Q: What does r²SCAN give for rhombohedral K₂Sn₂O₃?
A: The magnetization M is 0.0 μB per atom.